First-principles data

At the r2SCAN with HSE06 band edges level, the Mo_As defect in orthorhombic Ca2BiO2(AsO4) (Cmc2_1) (optimal growth conditions for forming the defect) shows a defect formation energy at mid-gap of 0.49 eV.
At the r2SCAN level, orthorhombic Fe3Rh3Ir2 (Pmmm) shows a Vzz(Ir) of 6.13 ×10²¹ V/m², an asymmetry parameter of the electric field gradient at Ir of 0.88, a magnitude of the Ir quadrupole coupling constant of 121 MHz and a highest NQR transition frequency for Ir of 67.8 MHz.
At the r2SCAN with HSE06 band edges level, the Ba_Au defect in orthorhombic Ba4AgAuO6 (Cmcm) (optimal growth conditions for forming the defect) (remark: further charges may be stable) shows a defect formation energy at mid-gap of 2.24 eV.
At the r2SCAN+rVV10 level, trigonal ordered Ba0.5Sr0.5AuSb (P-3m1) shows a magnitude of the Sr quadrupole coupling constant of 0.360 MHz, a highest NQR transition frequency for Sr of 0.060 MHz, a Vzz(Au) of 41.3 ×10²¹ V/m², an asymmetry parameter of the electric field gradient at Au of 0.00, a magnitude of the Au quadrupole coupling constant of 547 MHz and a highest NQR transition frequency for Au of 273 MHz.
At the r2SCAN level, Ca6N3Se (P21/m) shows a n(N 2p) per atom summed over filled states of 4.9, a centroid of the occupied N 2p PDOS (E_VBM = 0) of -1.90 eV, a n(Se 4p) per atom summed over filled states of 5.4 and a centroid of the occupied Se 4p PDOS (E_VBM = 0) of -3.41 eV.
According to r2SCAN, orthorhombic ordered Sr0.5Ca0.5Al2O4 (Imm2) (remark: signs depend on the cell's orientation) has a Pockels coefficient r51 of -0.98 pm/V, a Pockels coefficient r42 of -0.70 pm/V, a Pockels coefficient r13 of -0.68 pm/V, a Pockels coefficient r33 of -0.66 pm/V and a Pockels coefficient r23 of -0.57 pm/V.
According to r2SCAN, tetragonal Mg3PdAu2 (P4/mmm) has a magnitude of the Au quadrupole coupling constant of 9.13 MHz and a highest NQR transition frequency for Au of 4.56 MHz.
According to r2SCAN+SOC, FeNi4Pt3 (Immm) has a magnetic anisotropy energy density of 0.12 MJ/m³ and an E_MCA of 0.016 meV per magnetic atom.